Computed values

zinc-blende BP, (110) slab, 16.0 Å slab; LDA; ionization potential 5.64 eV